Calculated properties

compound; symmetry; theory; remark; result
SnVF₄; Pc; r2SCAN+U+rVV10; the magnetic order is undecided; magnetization M 0.34 Bohr magnetons per atom
YRu3P4; P21/m; r2SCAN+rVV10; -; ΔHf -0.91 eV/atom